First-principles data

| compound | symmetry | case | theory | remark | result |
|---|---|---|---|---|---|
| NaAsTi2O6 | C2/m | - | hybrid DFT (HSE06) | - | mean distance from the As site to its 6 nearest neighbours 2.117 Å |
| In4AsP3 | #8 | - | DFT (r2SCAN) | - | lowest optical phonon at the zone centre (negative if imaginary) 48.82 cm⁻¹ |
| MoAs2 | #12 | - | DFT (r2SCAN) | without LO-TO splitting | highest zone-center phonon 302 cm⁻¹ |
| GaAlIn2S4 | #8 | +0.5% biaxial strain in the (010) plane | DFT (r2SCAN) | - | lowest optical phonon at the zone centre (negative if imaginary) 36.38 cm⁻¹; mean electronic relative permittivity 7.606; long-wavelength refractive index (mean over directions) 2.758 |
| GeTiO4 | #47 | - | DFT (r2SCAN) | - | calculated band gap 1.9 eV |
| Sn2ReTiS8 | #12 | on the lattice of ZrReSn2S8 | hybrid DFT (HSE06) | - | density of states within about 0.4 eV of the Fermi level 0.338 states/eV per atom |
| TiHf3CN3 | #47 | - | SCAN+rVV10 | - | density of states within about 0.2 eV of the Fermi level 0.344 states/eV per atom |
| Al4SrBaS4Se4 | #21 | at 4 GPa | DFT (r2SCAN) | - | volume 24 Å³ per atom |
| LiAg2SbTe4 | #121 | - | DFT (r2SCAN) | doubtful: the gap is so narrow that the bands may be inverted | electron effective mass 0.07 electron masses |
| ZnBaOTe | #156 | - | DFT (PBEsol) | - | elastic constant C13 30.05 GPa; elastic constant C33 54.86 GPa; elastic constant C44 19.68 GPa; Poisson's ratio (Hill average) 0.318; longitudinal speed of sound in a polycrystal 3.582 km/s; transverse speed of sound in a polycrystal 1.852 km/s |
| hexagonal La2O3 | P-3m1 | - | PET-MAD-S 1.6 (machine-learned potential) | - | mean lattice thermal conductivity at 300 K 3.249 W/(m K); lattice thermal conductivity across the c axis at 300 K 3.328 W/(m K); lattice thermal conductivity along the c axis at 300 K 3.092 W/(m K); mean lattice thermal conductivity at 300 K with a single isotope of each element 3.250 W/(m K) |
| ZnNiTe | #216 | - | MGGAC | - | calculated band gap 0.0 eV |
| GaAl3V4Zr4 | #38 | - | DFT (r2SCAN) | - | lowest optical phonon at the zone centre (negative if imaginary) 53.96 cm⁻¹ |
| Al2Pt2LaSc | #164 | at 4 GPa | r2SCAN+SOC | - | volume 19 Å³ per atom |
| Zn3CdSe3Te | #160 | - | v2-sregTM | - | electron effective mass 0.12 electron masses |
| BiMgCsBr6 | #149 | - | AM05 | doubtful: it relaxed to a cell whose proportions differ from the given one's by over 8% | lowest optical phonon at the zone centre (negative if imaginary) 12.22 cm⁻¹ |
| ZnCdCl4 | P2221 | - | PET-MAD-S 1.6 (machine-learned potential) | - | lowest optical phonon at the zone centre (negative if imaginary) 23.55 cm⁻¹ |
| AuIr3Sr2 | #166 | - | DFT (PBEsol) | - | density of states within about 0.2 eV of the Fermi level 0.925 states/eV per atom; shear modulus (Hill average) 55.19 GPa; Young's modulus (Hill average) 147.0 GPa; elastic constant C11 226.9 GPa; elastic constant C12 138.3 GPa; elastic constant C13 91.72 GPa |
| GaMn2C | #12 | - | hybrid DFT (HSE06) | doubtful | formation energy 0.2 eV per atom |
| SnPbBi2O6 | #148 | - | DFT (PBEsol) | - | formation energy -1.3 eV per atom |
| RbO2Cl | #63 | +1% biaxial strain in the (001) plane | DFT (r2SCAN) | - | lowest optical phonon at the zone centre (negative if imaginary) 24.91 cm⁻¹; mean electronic relative permittivity 2.431; long-wavelength refractive index (mean over directions) 1.559 |
| Ga3AlTeSe2S | #6 | - | rVV10 | - | electron effective mass 0.15 electron masses |
| LuLaS2 | #160 | - | AM05 | - | volume 22 Å³ per atom |
| Ga3PdMg2 | #25 | - | r2SCAN+rVV10 | doubtful | density of states within about 0.2 eV of the Fermi level 0.254 states/eV per atom |